{"formula": "CCl4", "sg": "C2/c", "xc": "r2SCAN+D3(BJ)", "mean distance from the Cl site to its first shell of neighbours [Å]": 1.772}
{"formula": "mercury manganese chloride (HgMnCl6)", "sg": "No. 12", "xc": "r2SCAN+rVV10", "mean distance from the Cl site to its first shell of neighbours [Å]": 2.281}
{"formula": "gold thallium chloride (AuTlCl4)", "sg": "No. 12", "xc": "r2SCAN+rVV10", "mean distance from the Cl site to its first shell of neighbours [Å]": 2.299}